| formula | system | method | remark | defect level (0/-1) above EV of a-SiO₂ [eV] | depth of the (0/-1) defect level below the conduction band edge of amorphous SiO₂ [eV] |
|---|---|---|---|---|---|
| threefold-coordinated Si atom with one dangling bond and three C neighbours, near the interface between SiO₂ and the polar (0001) and (000-1) faces of 4H-SiC (model no. 3) | 0.7 Å inside 4H-SiC from interface 1, SiO₂/4H-SiC on the (0001) Si face | HSE06 | one site in one model; this method failed its lab check | 5.35 | 2.12 |